Calculated properties

1. clean α-Al2O3(0001) surface, C atom (bonded to H and 2 C; one of 3 alike) of intact adsorbed pyridine, coverage = 0.73/nm2: r2SCAN on r2SCAN+rVV10 geometries ground-state partial charge on C from Bader analysis 0.04 e, range of initial-state C 1s core-level shifts among like atoms (max − min) 0.36 eV
2. bare CoSi2(111), ending in a Si-Co-Si trilayer, C atom (in C2H5Al; bonded to 2 H, C and Al) of reacted AlEt3 (split into C2H5Al (on Co and Si) and 2 × C2H5 (on Si)), coverage 0.91 per nm²: r2SCAN on r2SCAN+rVV10 geometries (remark: other products may be lower) ground-state partial charge on C from Bader analysis -0.62 e, Bader charge on C in the core-hole state, including the charge of the hole -1.31 e, Bader electron gain ΔN of the adsorbate in response to core ionization (overestimates the transferred charge) 0.54
3. pristine W(110), C atom (bonded to H and 2 C, and to W of the surface; C-C 1.45 to 1.46 Å, C-surface W 2.19 Å; one of 2 alike) of intact adsorbed pyridine, coverage = 0.88/nm2: r2SCAN on r2SCAN+rVV10 geometries ground-state partial charge on C from Bader analysis -0.21 e, Bader charge on C in the core-hole state, including the charge of the hole -1.26 e, Bader electron gain ΔN of the adsorbate in response to core ionization (overestimates the transferred charge) 0.84
4. hydroxylated (-111) face of monoclinic-phase HfO2 bearing 2.3 terminal and 2.3 bridging OH groups per square nanometer, C atom (bonded to 3 H, N and Hf) of intact adsorbed Hf(NEtMe)4, coverage = 0.76/nm2: r2SCAN on r2SCAN+rVV10 geometries ground-state partial charge on C from Bader analysis 0.24 e, Bader charge on C in the core-hole state, including the charge of the hole -0.87 e, Bader electron gain ΔN of the adsorbate in response to core ionization (overestimates the transferred charge) 0.16